DFT results

## monoclinic HfO2(010) between TiN(001) electrodes with 7.5 more O per nm², Hf atom (bonded to 5 O at 2.03 to 2.27 Å and 1 N at 2.05 Å; bonded to the added N; 3.0 Å into the monoclinic HfO2(010) from the electrode's outer plane) at N on O's site (1.5 Å into the monoclinic HfO2(010) from the electrode's outer plane) in a stack
LAK ΔSCF on r2SCAN geometries results
remark: atoms' shifts narrowly missed their lab check; one small model of the interface; includes a wider rearrangement of the stack; the shift's zero is unsure by a few tenths of an eV; the frozen core made Hf's shifts 21% too large in test molecules
binding-energy shift of the Hf 4f photoelectron line from its mean position in defect-free m-HfO2(010) at 3–5.5 Å from the metal: -0.42 eV

## β-silicon nitride (P63/m), nearest-neighbor O_{N}–Hf_{Si} pair, charge +1, on the N site with 3 Si at 1.73 Å, atom: Hf with 4 N at 1.97 to 2.76 Å and 1 O at 2.04 Å, part of the defect
HSE06 ΔSCF on r2SCAN geometries results
remark: such values missed their lab check, which had only other elements; the frozen core may make Hf's shifts 10 to 20% too large
Hf 4f core-level shift with respect to Hf_Si in the 0 charge state: 1.20 eV

## interface model of orthorhombic Hf0.5Zr0.5O2(100) on a-SiO2, Hf atom (bonded to 6 O at 2.02 to 2.34 Å; 2.1 Å from the defect's centre; 6.3 Å into the orthorhombic Hf0.5Zr0.5O2 from the interface) at an O vacancy (charge -2; 5.9 Å into the orthorhombic Hf0.5Zr0.5O2 from the interface) in a stack
r2SCAN ΔSCF on HSE06 geometries results
remark: atoms' shifts narrowly missed their lab check; one small model of the interface; the alloy is an ordered stand-in; the frozen core made Hf's shifts 21% too large in test molecules
ΔEB(Hf 4f) relative to the mean defect-free o-Hf0.5Zr0.5O2 line: -1.09 eV

## monoclinic hafnium oxide (P21/c), nearest-neighbor S_{O}–Al_{Hf} pair, charge +3, on the O site with 3 Hf at 2.04 to 2.14 Å, atom: Hf with 6 O at 2.02 to 2.23 Å and 1 S at 2.68 Å, 2.3 Å from the defect
r2SCAN ΔSCF results
remark: such values missed their lab check, which had only other elements; the frozen core may make Hf's shifts 10 to 20% too large
Hf 4f core-level shift relative to the perfect crystal: 0.67 eV
initial-state component of the hafnium 4f XPS chemical shift, referenced to the defect-free host: 0.74 eV
final-state term of the Hf 4f CLS (referenced to the defect-free bulk): -0.07 eV

## HfO2/SiO2 on Si(110), Hf atom (bonded to 6 O at 1.86 to 2.57 Å; 2.5 Å from the defect's centre; 2.2 Å into the amorphous HfO2 from the SiO2/HfO2 interface nearest the channel's lower face) at interstitial H (charge +1; 1.2 Å into the amorphous HfO2 from the SiO2/HfO2 interface nearest the channel's lower face) in a stack
r2SCAN ΔSCF on HSE06 geometries results
remark: atoms' shifts narrowly missed their lab check; one small model of the interface; a final state kept from drawing electrons into an empty level; the frozen core made Hf's shifts 21% too large in test molecules
Hf 4f binding energy shift relative to the average inside the defect-free amorphous HfO2: 0.15 eV

## Hf0.5Zr0.5O2 on SiO2/Si(001), Hf atom (bonded to 1 H at 1.86 Å and 6 O at 2.00 to 2.52 Å; bonded to the added H; 0.9 Å into the amorphous SiO2 from the SiO2/Hf0.5Zr0.5O2 interface nearest the channel's lower face) at interstitial H (charge -1; 1.8 Å into the amorphous SiO2 from the SiO2/Hf0.5Zr0.5O2 interface nearest the channel's lower face) in a stack
PBEsol ΔSCF on HSE06 geometries results
remark: atoms' shifts narrowly missed their lab check; one small model of the interface; without the defect, a final state kept from drawing electrons into an empty level; a final state kept from drawing electrons into an empty level; the frozen core made Hf's shifts 21% too large in test molecules
defect-induced shift in the Hf 4f binding energy of the same atom: -1.02 eV
contribution of initial-state effects to the hafnium 4f XPS shift compared with the same atom without the defect: -0.95 eV
final-state component of the Hf 4f CLS vs. the same atom in the defect-free cell: -0.07 eV

## amorphous HfO2 on an amorphous InGaZnO4 substrate, Hf atom (bonded to 5 O at 1.94 to 2.12 Å; 2.4 Å from the defect's centre; 1.2 Å into the amorphous HfO2 from the interface) at an O vacancy (charge +2; 1.8 Å into the amorphous HfO2 from the interface) in a stack
r2SCAN ΔSCF on HSE06 geometries results
remark: atoms' shifts narrowly missed their lab check; one small model of the interface; the frozen core made Hf's shifts 21% too large in test molecules
defect-induced shift in the Hf 4f binding energy of the same atom: 0.56 eV

## A-type lanthanum oxide, nearest-neighbor Hf_{La}–F_{O} pair, charge +2, on the O site with 6 La at 2.73 Å, atom: Hf with 6 O at 2.04 to 2.20 Å, part of the defect
r2SCAN ΔSCF results
remark: such values missed their lab check, which had only other elements; the frozen core may make Hf's shifts 10 to 20% too large
Hf 4f core-level shift with respect to Hf_La in the +1 charge state: 0.15 eV
Hf 4f initial-state CLS vs. Hf_La (q = +1): 0.18 eV
Hf 4f XPS shift due to final-state effects (referenced to hafnium substituting for lanthanum in the +1 charge state): -0.03 eV

## amorphous HfO2 on an amorphous In3GaZn2O8 substrate, Hf atom (bonded to 7 O at 2.03 to 2.22 Å; 2.1 Å from the defect's centre; 6.1 Å into the amorphous HfO2 from the other interface) at an O vacancy (charge +2; 4.4 Å into the amorphous HfO2 from the interface) in a stack
r2SCAN ΔSCF on HSE06 geometries results
remark: atoms' shifts narrowly missed their lab check; one small model of the interface; includes a wider rearrangement of the stack; atoms move off their sites; the defect has rebonded away from its first site; the frozen core made Hf's shifts 21% too large in test molecules
Hf 4f binding energy shift relative to the average inside the defect-free amorphous HfO2: 0.25 eV

## a-HfO2/ML-WS2, Hf atom (bonded to 5 O at 1.99 to 2.18 Å and 1 Hf at 3.56 Å; 2.0 Å from the defect's centre; 5.1 Å into the amorphous HfO2 from the interface) at an O vacancy (charge +1; spin moment 1 μB; 3.2 Å into the amorphous HfO2 from the interface) in a stack
r2SCAN ΔSCF on HSE06+D3(BJ) geometries results
remark: atoms' shifts narrowly missed their lab check; one small model of the interface; the mean of any spin-split line; the frozen core made Hf's shifts 21% too large in test molecules
Hf 4f binding energy shift relative to the average inside the defect-free amorphous HfO2: 0.07 eV

## hafnon (hafnium silicate), nearest-neighbor V_{O}–V_{Hf} pair, charge 0, atom: Hf with 7 O at 1.97 to 2.22 Å, 3.7 Å from the defect
r2SCAN ΔSCF results
remark: such values missed their lab check, which had only other elements; the frozen core may make Hf's shifts 10 to 20% too large
Hf 4f core-level shift relative to the perfect crystal: -0.34 eV
initial-state component of the hafnium 4f XPS chemical shift, referenced to the defect-free host: -0.40 eV
final-state term of the Hf 4f CLS (referenced to the defect-free bulk): 0.06 eV

## amorphous HfO2 on an amorphous Al2O3 substrate, Hf atom (bonded to 6 O at 1.99 to 2.22 Å; 2.4 Å from the defect's centre; 1.7 Å into the amorphous HfO2 from the interface) at an O vacancy (charge +2; 0.1 Å into the amorphous Al2O3 from the interface) in a stack
HSE06 ΔSCF results
remark: atoms' shifts narrowly missed their lab check; one small model of the interface; includes a wider rearrangement of the stack; atoms move off their sites; a lower structure may be missing; the frozen core made Hf's shifts 21% too large in test molecules
Hf 4f binding energy shift relative to the average inside the defect-free amorphous HfO2: 0.51 eV

## monoclinic-phase HfO2(010) between two Pt(111) electrodes, Hf atom (bonded to 5 O at 1.99 to 2.25 Å, 1 F at 2.11 Å and 1 Pt at 3.20 Å; bonded to the added F; 3.0 Å into the monoclinic HfO2(010) from the electrode's outer plane) at F on O's site (2.4 Å into the monoclinic HfO2(010) from the electrode's outer plane) in a stack
LAK ΔSCF on r2SCAN geometries results
remark: atoms' shifts narrowly missed their lab check; one small model of the interface; the shift's zero is unsure by a few tenths of an eV; the frozen core made Hf's shifts 21% too large in test molecules
binding-energy shift of the Hf 4f photoelectron line from its mean position in defect-free m-HfO2(010) at 3–5.5 Å from the metal: 0.06 eV

## cubic yttrium oxide (Ia-3), nearest-neighbor Hf_{Y}–F_{O} pair, charge 0, on the Y site with 6 O at 2.25 to 2.33 Å, atom: Hf with 5 O at 2.07 to 2.23 Å, part of the defect
r2SCAN ΔSCF results
remark: such values missed their lab check, which had only other elements; the frozen core may make Hf's shifts 10 to 20% too large
Hf 4f core-level shift with respect to Hf_Y in the +1 charge state: -1.05 eV
Hf 4f initial-state CLS vs. Hf_Y (q = +1): -0.50 eV
Hf 4f XPS shift due to final-state effects (referenced to hafnium substituting for yttrium in the +1 charge state): -0.55 eV

## metal-insulator-metal stack (monoclinic HfO2(010), W(110) electrodes, O excess of 5.6 atoms/nm²), Hf atom (bonded to 6 O at 2.03 to 2.17 Å; 2.0 Å from the defect's centre; 2.8 Å into the monoclinic HfO2(010) from the electrode's outer plane) at an O vacancy (1.8 Å into the monoclinic HfO2(010) from the electrode's outer plane) in a stack
LAK ΔSCF on r2SCAN geometries results
remark: atoms' shifts narrowly missed their lab check; one small model of the interface; a final state screened by an electron from the metal, up to 1 eV under the poorly screened one; the shift's zero is unsure by a few tenths of an eV; the frozen core made Hf's shifts 21% too large in test molecules
binding-energy shift of the Hf 4f photoelectron line from its mean position in defect-free m-HfO2(010) at 3–5.5 Å from the metal: -0.82 eV